DFT results

We ran a collision-limit estimate on r2SCAN-D4//PBE0-D3(BJ) on the gas-phase reaction SnBr → Sn + Br (remark: not checked against measurements; spin-orbit coupling is treated only roughly) and found that its log₁₀ of the upper-bound high-pressure-limit rate coefficient in s⁻¹ at 200 °C is -21.7, its log₁₀ of the upper-bound high-pressure-limit rate coefficient in s⁻¹ at 300 °C is -15.5 and its log₁₀ of the upper-bound high-pressure-limit rate coefficient in s⁻¹ at 400 °C is -11.1. We ran a collision-limit estimate on ωB97M(2)//PBE0-D3(BJ) on the gas-phase reaction Ga(vinyl)Cl2 → GaCl2 + vinyl (remark: not checked against measurements) and found that its log₁₀ of the upper-bound high-pressure-limit rate coefficient in s⁻¹ at 200 °C is -20.0, its log₁₀ of the upper-bound high-pressure-limit rate coefficient in s⁻¹ at 300 °C is -13.2 and its log₁₀ of the upper-bound high-pressure-limit rate coefficient in s⁻¹ at 400 °C is -8.4. When the gas-phase reaction CoCl2(py) → CoCl2 + pyridine (py: pyridine) is calculated with a collision-limit estimate on CCSD(T)//PBE0-D3(BJ) (remark: not checked against measurements; the program warned about an electronic state), the log₁₀ of the upper-bound high-pressure-limit rate coefficient in s⁻¹ at 200 °C is 2.9, the log₁₀ of the upper-bound high-pressure-limit rate coefficient in s⁻¹ at 300 °C is 5.5 and the log₁₀ of the upper-bound high-pressure-limit rate coefficient in s⁻¹ at 400 °C is 7.2. We ran a collision-limit estimate on r2SCAN-D4//PBE0-D3(BJ) on the gas-phase reaction GaEt3(NH2Me) → GaEt3 + MeNH2 (remark: not checked against measurements) and found that its log₁₀ of the upper-bound high-pressure-limit rate coefficient in s⁻¹ at 200 °C is 9.5, its log₁₀ of the upper-bound high-pressure-limit rate coefficient in s⁻¹ at 300 °C is 11.0 and its log₁₀ of the upper-bound high-pressure-limit rate coefficient in s⁻¹ at 400 °C is 12.1.